When a (112) slab of cobalt chromate (CoCrO4) (No. 63) is calculated with r2SCAN meta-GGA, the γ_surf is 0.5 J m⁻².
We ran HSE06 hybrid DFT on SnVO4 (No. 13) and found that its computed bandgap energy is 2.5 eV.
When Tl2SnSb2Se6 (P-31m) is calculated with GGA-PBEsol, the shear modulus is 17 GPa and the tensile modulus is 43 GPa.
We ran r2SCAN meta-GGA on spinel Y2MgS4 (Fd-3m) and found that its ρ_calc is 3.17 g/cm3, its energy relative to competing phases is 11 meV/atom and its cohesive energy is 5.30 eV per atom. In experiments on Y2MgS4 (α, Yb3S4 type, Pnma), the density is 3.64 g/cm³ (low-temperature modification, X-ray).
We ran r2SCAN meta-GGA on mullite-type YMn2O5 and found that its bulk modulus is 180 GPa, its shear modulus is 92.2 GPa and its tensile modulus is 236 GPa.
When double perovskite Ca2ScNbO6 is calculated with r2SCAN meta-GGA, the computed bandgap energy is 3.8 eV.
We ran r2SCAN meta-GGA on Pt7InSi2 (I4/mmm) and found that its magnetic moment per atom is 0.0 μ_B/atom.
When MgNiSnO4 (Imma) is calculated with r2SCAN meta-GGA, the E_form is -2.0 eV per atom.
When Ga2Si2O7 (No. 14) is calculated with r2SCAN meta-GGA, the magnetic moment per atom is 0.0 μ_B/atom.
When Co2AlGe (No. 225) is calculated with r2SCAN meta-GGA, the maximum local magnetic moment is 0.80 Bohr magnetons, the μ_0M_s is 0.34 T, the spin polarization ratio at the Fermi energy (absolute value) is 43 % and the energetic preference for ferromagnetism over the lowest-lying alternative ordering is 54 meV per magnetic atom.
When AgGaMo2O8 (No. 15) is calculated with HSE06 hybrid DFT, the computed bandgap energy is 2.5 eV.
We ran PBEsol+DMFT at 600 K on La3V2N6 (No. 139) and found that its minimum of the magnetic-ion character at the VBM and at the CBM (DMFT, 0 if gapless or if the gap is set by a wide band) is 0.00 %.
When ordered Sr0.75Ca0.25O (No. 221) is calculated with r2SCAN meta-GGA, the ρ_calc is 4.64 g/cm3, the energy relative to competing phases is 37 meV/atom and the cohesive energy is 5.35 eV per atom.
When beta-tin tetraborate is calculated with r2SCAN meta-GGA, the bulk modulus is 146 GPa.
We ran r2SCAN meta-GGA on CaCo2H6 (No. 191) and found that its bulk modulus is 78 GPa.
When AgCdGaTe3(105) surface (No. 122) is calculated with r²SCAN+rVV10 (remark: perhaps lowered by a distortion), the γ_surf is 0.4 J m⁻².